Computed values

BiIn2Au3 [#63], (010) slab, 7.7 Å film by SevenNet-l3i5 (machine-learned potential) => surface energy 0.41 J/m²
scandium monosulfide [#194], (11-20) slab, 9.0 Å film by GGA-PBEsol => surface energy 1.26 J/m²
MnBiSe3 [#11], (010) slab, 3.6 Å film by GGA-PBEsol => surface energy 0.34 J/m²
MgMnCu2S4 [I-42m], (100) surface, 13.3 Å film by r²SCAN => surface energy 0.75 J/m²
ZrPdAg [P63/mmc], (11-20) surface, 9.4 Å film by SOGGA (remark: doubtful: it includes the strain energy of another functional's geometry) => surface energy 1.66 J/m²
InLa2 [#62], (001) slab, 14.6 Å film by GGA-PBEsol => surface energy 1.00 J/m²
NbTi2CN2 [#107], (110) slab, 6.4 Å film by HSE12+SOC (remark: doubtful: it includes the strain energy of another functional's geometry) => surface energy 1.53 J/m²
Al3Ag2 [#166], (10-11) slab, 7.6 Å film by PET-OMat-S (machine-learned potential) => surface energy 0.87 J/m²
Ga2Mg3Ba [#12], (100) slab, 7.7 Å film by HSE (remark: doubtful: it includes the strain energy of another functional's geometry) => surface energy 0.67 J/m²
CuNi3Ca2Si2 [#156], (11-20) slab, 6.0 Å film by HSE12s (remark: doubtful: it includes the strain energy of another functional's geometry) => surface energy 1.38 J/m²
Ga3Ni2Mn [#123], (110) slab, 3.9 Å film by GGA-PBEsol => surface energy 1.50 J/m²
B19′ TiNi, (001) slab, 13.9 Å film by HSE (remark: doubtful: it includes the strain energy of another functional's geometry) => surface energy 1.90 J/m²